Within LAK on r²SCAN geometries, a Zn atom (bonded to 5 O at 1.99 to 2.13 Å) in Ga-Zn-O in the amorphous phase (Ga:Zn at. ratio 1:2) (sample 1, generated by quenching, no defect introduced) (remark: such values missed their lab check; a learned potential made the glass) is found to have a ⁶⁷Zn quadrupole coupling constant (C_Q) of 14.2 MHz.

the reaction of [Co(H2O)6]²⁺ with C2H3N4⁻ in water to give [Co(C2H3N4)(H2O)5]⁺ and H2O (ligand, in any protonation state: 3-amino-1,2,4-triazole) was studied in r²SCAN-D4/SMD//B3LYP-D4 with 12 explicit outer waters (remark: the same calculation in ωB97M-V/SMD missed its lab check; the method's mean absolute error on like measurements is 1.9 log units), where its log stability constant (log₁₀ K) at 25 °C equals 8.5.

Within transition-state theory on optB88-vdW//r²SCAN+rVV10, the reaction [C2H3O2]* + Ru(EtCp)2 → EtCp* + [C2H3O2]Ru(EtCp) (Ru(EtCp)2 = bis(ethylcyclopentadienyl)ruthenium) at a full inhibitor layer of acetic acid (bound by AcOH + OH* → C2H3O2* + H2O; 3.4 per nm²), less one molecule per cell, on amorphous SiO2 with 4.1 OH/nm² (lateral cell area 1.45 nm², under 10 Pa of gas) (remark: not checked against measurements; from a constrained structure, not a true saddle; one patch of a glass that a learned potential made; the slab has a lower form; with estimated vibrations) is found to have a log10 k_fwd (k_fwd in s⁻¹, adsorbed reactant) at 250 °C of -16.6.

Within RPBE ΔSCF on r²SCAN+rVV10 geometries, an N atom (bonded to N, and to Ir of the surface) of intact adsorbed N2O on clean Ir(111) surface (surface concentration Γ = 0.98 nm⁻²) (remark: at best metastable, as a reacted form is lower) is found to have a N 1s core-electron binding energy (CEBE) from E_F on a scale anchored to one measured line of 397.41 eV.